Simulation summary

r2SCAN+U run on MgCoCr4O8 (I-4m2) finished: gravimetric heat capacity at constant volume (298 K) = 0.595 kJ/(kg K)
r2SCAN meta-GGA run on YOF (P2_1/c) finished: gravimetric heat capacity at constant volume (298 K) = 0.499 kJ/(kg K)
r2SCAN meta-GGA run on YNbRh2Bi2 (Pmn21) finished: gravimetric heat capacity at constant volume (298 K) = 0.178 kJ/(kg K)
r2SCAN meta-GGA run on Y2Cu2O2TeS (P4mm) finished: gravimetric heat capacity at constant volume (298 K) = 0.357 kJ/(kg K)
r2SCAN+U run on MnZr(BO3)2 (R-3) finished: gravimetric heat capacity at constant volume (298 K) = 0.606 kJ/(kg K)
r2SCAN meta-GGA run on sulvanite Cu3VS4 (P-43m) finished: gravimetric heat capacity at constant volume (298 K) = 0.475 kJ/(kg K)
r2SCAN meta-GGA run on PdZrF6 (R-3) finished: gravimetric heat capacity at constant volume (298 K) = 0.547 kJ/(kg K)
r2SCAN+rVV10 run on Bi2TeS2 (R3m) finished: gravimetric heat capacity at constant volume (298 K) = 0.197 kJ/(kg K)
r2SCAN+U run on CoInF6 (P-1) finished: gravimetric heat capacity at constant volume (298 K) = 0.584 kJ/(kg K)
r2SCAN+rVV10 run on MoSbOF9 (P21/c) finished: gravimetric heat capacity at constant volume (298 K) = 0.582 kJ/(kg K)
r2SCAN+rVV10 run on C4H4BrCsN2O3 (P2_1/c) finished: gravimetric heat capacity at constant volume (298 K) = 0.530 kJ/(kg K)
r2SCAN meta-GGA run on Ca2OTe (P4/nmm) finished: gravimetric heat capacity at constant volume (298 K) = 0.403 kJ/(kg K)